ScHf2Rh3 [P4/mmm] / PET-OMAD-S (machine-learned potential) (remark: doubtful: it relaxed to a cell whose proportions differ from the given one's by over 8%) / bulk modulus: 158 GPa
Cu2MoBr6 [R-3] / hybrid DFT (HSE06) (remark: doubtful) / computed band gap: 0.3 eV